Crystal & Symmetry & Case & Method & Remark & Result & experiment \\
\hline
ordered Sn$_{0.5}$Si$_{1.5}$GeC & #156 & (11-20)-oriented surface, 7.3 Å thick film & DFT (PBE) & - & E$_{vac}$ − E$_{VBM}$ 4.33 eV & - \\
ordered Zr$_{0.5}$Ti$_{0.5}$Si & #26 & - & PET-OMat-S (machine-learned potential) & without LO-TO splitting & ω$_{max}$(Γ) 416 cm⁻¹ & - \\
AgInTe$_{2}$ & #160 & (11-20)-oriented surface, 4.4 Å thick film & PW91 & - & calculated direct gap E$_{g}$,dir 1.011 eV & bulk AgInTe2 (I-42d): smallest direct gap = 1.12 eV (300 K, absorption) \\
ordered Hf$_{0.5}$Ti$_{0.5}$TaNbC$_{3}$ & #156 & W substituting for Hf, substitution level 1/4 & r2SCAN meta-GGA & - & density of states within about 0.4 eV of the Fermi energy 0.309 states/eV per atom & - \\
Ta3NbS7Se & P3m1 & - & PBE+D3(BJ) & doubtful & density of states within about 0.4 eV of the Fermi energy 0.649 states/eV per atom & - \\
AlAs$_{3}$GaIn & #156 & - & MACE-MPA-0+D3(BJ) (machine-learned potential) & - & minimum optical phonon frequency ω$_{min}$ at the Γ point (imaginary modes negative) 42.97 cm⁻¹ & - \\
MgZn3O4 & Pm-3m & - & DFT (PBEsol) & - & ΔH$_{f}$ -1.75 eV per atom & - \\
GaAlBi2 & P3m1 & neutral Al interstitial, 36-atom cell & r2SCAN meta-GGA & doubtful & density of states within about 0.4 eV of the Fermi energy 0.127 states/eV per atom & - \\